Crystal  Space group  System  Functional  Result
GaN  -  Li interstitial  DD-RSH-CAM  minimum Li–N interatomic distance in charge state +1 1.94 Å
β-Si3N4  P6_3/m  substitutional Li on the Si site  DD-RSH-CAM  minimum Li–N interatomic distance in charge state +3 2.08 Å; displacement of Li from the lattice site in charge state +3 2.58 Å; minimum Li–N interatomic distance in charge state 0 1.85 Å; displacement of Li from the lattice site in charge state 0 0.05 Å; minimum Li–N interatomic distance in charge state -1 1.86 Å; displacement of Li from the lattice site in charge state -1 0.08 Å
AlN  -  Li interstitial  DD-RSH-CAM  minimum Li–N interatomic distance in charge state +1 1.93 Å
h-BN  -  substitutional Li on the B site  HSE06  minimum Li–N interatomic distance in charge state 0 1.94 Å; displacement of Li from the lattice site in charge state 0 1.22 Å; minimum Li–N interatomic distance in charge state -1 1.79 Å; displacement of Li from the lattice site in charge state -1 1.10 Å; minimum Li–N interatomic distance in charge state -2 1.75 Å; displacement of Li from the lattice site in charge state -2 0.85 Å